formula, space group, system, method, result
rhombohedral LaAlO3, R-3c, -, DFT (PBE), energy relative to the I4/mcm phase -0.52 meV per atom
LaSc2N3, P-3m1, -, DFT (PBEsol), C44 115.7 GPa
LaVSb3, Pbcm, -, DFT (PBE), lattice parameter a 13.51 Å; cell length b 6.311 Å; c lattice constant 6.093 Å
Nb₂TiMoO₈, #47, -, DFT (PBEsol), "mass per unit volume 5.661 g/cm³; average nearest-neighbor distance 1.988 Å; lattice parameter a 2.886 Å; cell length b 6.767 Å; c lattice constant 6.872 Å; ⟨dNN⟩ (Mo site, 6-fold coordination) 2.010 Å"
ScInO3, R32, -1% biaxial strain in the (0001) plane, revPBE, electron band mass 0.37 m_0
Sc₂AlBiO₆, #146, "R3 configuration, 88% heteroatomic pairs", DFT (PBEsol), "E_rel (reference: R3 ordering, 100% unlike pairs) -15.55 meV per atom"
zinc-blende MnN, F-43m, -, DFT (PBEsol), lattice parameter a 4.206 Å; mass per unit volume 6.153 g/cm³; average nearest-neighbor distance 1.821 Å; shortest N–neighbor distance in the first coordination shell 1.821 Å; first-shell N bond distance (max.) 1.821 Å
InB₃N₃P, #25, -, DFT-LDA, volume per atom 11.9 Å3/atom
ordered Hf₀.₅Ti₀.₅NbN₂, #10, -, rev-vdW-DF2, density of electronic states g(E) within roughly 0.2 eV on either side of the Fermi level 0.397 states/eV per atom
AgLiCuS₂, #119, at 2 gigapascals, PET-OMat-S (machine-learned potential), volume per atom 16.0 Å3/atom
SrNb₂C₂, #10, "under biaxial strain of -3% in the (001) plane, other dimensions fixed", r2SCAN meta-GGA, density of electronic states g(E) within roughly 0.2 eV on either side of the Fermi level 0.507 states/eV per atom; energy difference ΔE with respect to the unstrained lattice 27.07 meV per atom; half-trace of the in-plane stress tensor (compression negative) -8.482 GPa
MnRu₂Co, #156, -, DFT (PBE), theoretical energy gap 0.00 eV
SrCa₂F₆, #139, biaxially strained by -2% in the (001) plane, r²SCAN+D3(BJ), electron band mass 0.63 m_0
Pb2YNbO6, Fm-3m, -, DFT (PBEsol), volume per atom 14.4 Å3/atom
Bi₂Te₃, -, "freestanding sheet, in-plane εxx = εyy = +2%", DFT (PBE), energy difference ΔE with respect to the unstrained lattice 5.405 meV per atom; mean in-plane 2D stress (positive = tensile) 1.240 N/m
VHfCN, #160, +2% uniaxial strain parallel to [11̄00], PET-OMat-S (machine-learned potential), volume per atom 10.7 Å3/atom